* hcp Ar (P63/mmc): rVV10 bulk modulus 5 GPa [measured: Ar (fcc, Fm-3m): bulk modulus 2.7 GPa]
* MgAu5P (P4/mmm): PBEsol bulk modulus 132 GPa
* RbSnBi (P63mc): N12 bulk modulus 18 GPa
* NbMo (Pm-3m): r2SCAN bulk modulus 224 GPa
* FeCoPd2 (P3m1): EAM (force field) bulk modulus 175 GPa
* Pb₇S₆Te (R3̄m): PET-MAD-S 1.6 (machine-learned potential) bulk modulus 53 GPa
* barium ruthenium arsenide BaRuAs (P4/nmm): rVV10 bulk modulus 32 GPa
* Mg2Cd2ZnSe5 (Imm2): PET-MAD-S 1.6 (machine-learned potential) bulk modulus 50 GPa
* CoSnAl2 (Cmcm), on the lattice of CoGaAl2: MACE-MPA-0 (machine-learned potential) bulk modulus 196 GPa
* Ni-Cu-Al compound NiCu₆Al (P4/mmm): r2SCAN bulk modulus 165 GPa
* cadmium scandium sulfide CdSc₂S₄ (R3̄m): PET-MAD-S 1.6+D3(BJ) (machine-learned potential) bulk modulus 49 GPa
* titanium gallium carbide Ti₃GaC (Pm3̄m): SevenNet-l3i5 (machine-learned potential) bulk modulus 174 GPa
* MgAs2 (Cmce): SevenNet-l3i5 (machine-learned potential) bulk modulus 51 GPa
* Lu-Ag compound LuAg₅ (C2/m): HSE06 bulk modulus 80 GPa
* Ca2CdO3 (P-3m1): SevenNet-0+D3(BJ) (machine-learned potential) bulk modulus 117 GPa
* AuInSe2 (R-3m): r2SCAN bulk modulus 55 GPa
* Y-Rh-Pt compound Y₃Rh₂Pt (P4/mmm), on the lattice of Sc3Rh2Pt: PET-OMAD-S (machine-learned potential) bulk modulus 233 GPa
* Ir-Cu-Pd compound Ir₄CuPd₃ (Fmm2): PET-OMat-S (machine-learned potential) bulk modulus 246 GPa
* CuAl3As2Se2 (P-4m2): PET-OMat-S (machine-learned potential) bulk modulus 65 GPa
* Hf-Fe compound HfFe₅ (F4̄3m): PBEsol bulk modulus 189 GPa
* Ag₃VSSe₃ (R3m): r2SCAN bulk modulus 23 GPa
* ordered In₀.₂₅Ga₀.₇₅P₀.₇₅Sb₀.₂₅ (P3m1): r2SCAN bulk modulus 70 GPa
* Ti2Co2Pd2GaAl (P-4m2): PET-OMat-S (machine-learned potential) bulk modulus 150 GPa
* niobium vanadium silicide Nb₂V₂Si₃ (C2/m): HSE06 bulk modulus 194 GPa
* CuAsTe3 (Cmc21): MACE-MPA-0 (machine-learned potential) (remark: doubtful: the cell is unstable against strain in DFT) bulk modulus 45 GPa
* barium palladium selenide Ba₂PdSe (R3̄m): HSE06 bulk modulus 36 GPa
* V2Mn3Co (R-3m): SevenNet-0 (machine-learned potential) bulk modulus 241 GPa
* In6N3PAs2 (P3m1), P3m1 order with 17% unlike pairs: PET-MAD-S 1.6 (machine-learned potential) bulk modulus 85 GPa
* Nb-Ag-Pd compound Nb₆AgPd₃ (Amm2): r2SCAN bulk modulus 179 GPa
* Cs₃H₂F (Cmcm): SevenNet-0 (machine-learned potential) bulk modulus 10 GPa
* SnSeO (P3₁): PET-MAD-S 1.6 (machine-learned potential) bulk modulus 23 GPa
* Cs₂AgSiBr₅Cl (I4mm): PET-OMAD-S (machine-learned potential) bulk modulus 29 GPa